First-principles data

| Formula | Space group | System | Method | Calculated band gap [eV] |
|---|---|---|---|---|
| GaIn4As2Sb3 | I-4m2, No. 119 | uniaxial [100] strain of +3%, laterally clamped | hybrid DFT (HSE06) | 0.0 |
| MoNi2 | P6/mmm | - | WC | 0.0 |